Crystal, Symmetry, System, Method, Remark, Result
Ta6RhIr, Pm-3, -, PBEsol + SOC, -, ħω_p 3.5 eV; r.m.s. band velocity at the Fermi level 0.44 ×10⁶ m/s; Fermi-level density of states g(EF) summed over spin 0.41 per eV per atom; electron-phonon coupling strength 0.28; transport electron-phonon coupling constant 0.29; phonon energy ħω where cumulative λtr(ω) reaches λtr/2 15 meV
3R-Lu₂CCl₂, -, -, r2SCAN+rVV10, -, shortest Lu–C distance 2.44 angstrom; shortest Lu–Cl distance 2.69 angstrom
MgFe₆Ge₆, P6/mmm, -, r2SCAN meta-GGA, -, "single-axis rms displacement u_rms (Mg, 298 K) 0.111 angstrom; single-axis rms displacement u_rms (Fe, 298 K) 0.068 angstrom; single-axis rms displacement u_rms (Ge, 298 K) 0.076 angstrom"
MgZr₄Rh, P4/mmm, -, r2SCAN meta-GGA, -, SC gap 0.080 meV; London magnetic penetration depth 68 nm; coherence length 700 nm; γ (with electron-phonon mass enhancement) 14 mJ/(K² mol of formula units); Fermi-level density of states g(EF) summed over spin 0.67 per eV per atom; ħω_p 3.5 eV
Sr2SnBiP, P21/m, holes, r2SCAN + SOC, "The undoped crystal's own electrons and holes change the coefficient by 10 μV/K or more up to 10¹⁹ per cm³ at 600 K and up to 10²⁰ at 900 K, and the second set's often at heavier doping and lower temperature too. Those values, of which some even have their sign reversed, hang on the gap, and on giving electrons and holes the same relaxation time. r2SCAN usually makes a gap too narrow. HSE06 gives these bands a gap of 0.40 eV", absolute Seebeck coefficient S(T = 900 K) at doping level N = 1e+18 cm⁻³ -177 μV/K; absolute Seebeck coefficient S(T = 900 K) at doping level N = 1e+19 cm⁻³ -54 μV/K; absolute Seebeck coefficient S(T = 900 K) at doping level N = 1e+20 cm⁻³ 235 μV/K; absolute Seebeck coefficient S(T = 900 K) at doping level N = 1e+21 cm⁻³ 92 μV/K
Ca₂PtGe₃, P6/mmm, -, PBEsol + SOC, -, ħω_p 2.9 eV; r.m.s. band velocity at the Fermi level 0.55 ×10⁶ m/s; Fermi-level density of states g(EF) summed over spin 0.23 per eV per atom; electron-phonon coupling strength 0.30; transport electron-phonon coupling constant 0.34; phonon energy ħω where cumulative λtr(ω) reaches λtr/2 9.7 meV
Ba₃GaO₄F, I4/mcm, -, r2SCAN meta-GGA, -, "rms thermal displacement of Ba atoms parallel to c at 298 K 0.095 angstrom; u_rms,⊥c(Ba, 298 K) 0.102 angstrom; rms thermal displacement of Ga atoms parallel to c at 298 K 0.064 angstrom; u_rms,⊥c(Ga, 298 K) 0.082 angstrom; rms thermal displacement of O atoms parallel to c at 298 K 0.096 angstrom; u_rms,⊥c(O, 298 K) 0.131 angstrom"
chalcopyrite LiInTe₂, -, -, r2SCAN and r2SCAN+rVV10, -, refractive index for light polarized perpendicular to the c axis 2.511; n (E ∥ c) 2.589
CuGa5S8, P-42m, -, r2SCAN meta-GGA, -, vib. free energy (50 K) 42 meV/atom; vib. free energy (100 K) 39 meV/atom; vib. free energy (200 K) 24 meV/atom; vib. free energy (298 K) -1 meV/atom; vib. free energy (600 K) -117 meV/atom; vib. free energy (1000 K) -330 meV/atom
ZnVAsO₆, P3̄1c, n-type carriers, HSE06 + SOC, -, absolute Seebeck coefficient S(T = 300 K) at doping level N = 1e+18 cm⁻³ -547 μV/K; absolute Seebeck coefficient S(T = 300 K) at doping level N = 1e+19 cm⁻³ -351 μV/K; absolute Seebeck coefficient S(T = 300 K) at doping level N = 1e+20 cm⁻³ -172 μV/K; absolute Seebeck coefficient S(T = 300 K) at doping level N = 1e+21 cm⁻³ -64 μV/K
CaSnB₂S₆, R3̄, -, r2SCAN meta-GGA, -, mean Ca on-site force constant 73 N/m; mean Sn on-site force constant 160 N/m; mean B on-site force constant 296 N/m; mean S on-site force constant 171 N/m
Al₂Te₅, C2/m, hole transport, r2SCAN + SOC, "The undoped crystal's own electrons and holes change the coefficient by 10 μV/K or more up to 10¹⁸ per cm³ at 900 K, and the second set's often at heavier doping and lower temperature too. Those values hang on the gap, and on giving electrons and holes the same relaxation time. r2SCAN usually makes a gap too narrow. HSE06 gives these bands a gap of 1.38 eV", absolute Seebeck coefficient S(T = 600 K) at doping level N = 1e+18 cm⁻³ 651 μV/K; absolute Seebeck coefficient S(T = 600 K) at doping level N = 1e+19 cm⁻³ 453 μV/K; absolute Seebeck coefficient S(T = 600 K) at doping level N = 1e+20 cm⁻³ 260 μV/K; absolute Seebeck coefficient S(T = 600 K) at doping level N = 1e+21 cm⁻³ 95 μV/K
BaNbSbO₆, P3̄1c, 600 K, r2SCAN meta-GGA, -, "κL,a 2.4 W m⁻¹ K⁻¹; lattice thermal conductivity along the b axis 2.4 W m⁻¹ K⁻¹; c-axis lattice thermal conductivity 1.3 W m⁻¹ K⁻¹"
AgV₃O₈, P2₁/m, -, r2SCAN + SOC, "The undoped crystal's own electrons and holes change the coefficient by 10 μV/K or more up to 10¹⁸ per cm³ at 600 K and up to 10²⁰ at 900 K, and the second set's often at heavier doping and lower temperature too. Those values, of which some even have their sign reversed, hang on the gap, and on giving electrons and holes the same relaxation time. r2SCAN usually makes a gap too narrow. HSE06 gives these bands a gap of 2.04 eV; The holes are so heavy that they may hop rather than move in bands, which the calculation assumes", intrinsic S at T = 600 K (DOS scattering model) -794 μV/K; intrinsic S at T = 900 K (DOS scattering model) -583 μV/K
BaGa₂As₂O₇, R32, -, r2SCAN meta-GGA, -, conduction-band Fröhlich electron–phonon coupling constant 7.03; mean energy of the longitudinal polar phonons 37 meV
Ba₃NiSn₂O₉, P3̄m1, -, r2SCAN+U, -, Ba-projected ⟨ωph⟩ 112 cm⁻¹; Ni-projected ⟨ωph⟩ 249 cm⁻¹; Sn-projected ⟨ωph⟩ 199 cm⁻¹; O-projected ⟨ωph⟩ 336 cm⁻¹